DFT results

Mo2 Ni1 Rh1 Ti4 (space group P4/mmm, No. 123)
functional: MS-PBEl
remark: doubtful: it includes the strain energy of another functional's geometry
Ti2MoNi–Ti2MoRh mixing energy (Fm-3m endmembers as reference): -5.540 meV/atom

Ti8Mo4Ni3Rh (space group Pm-3m)
functional: MS-PBEl
remark: doubtful: it includes the strain energy of another functional's geometry
Ti2MoNi–Ti2MoRh mixing energy (Fm-3m endmembers as reference): -4.628 meV/atom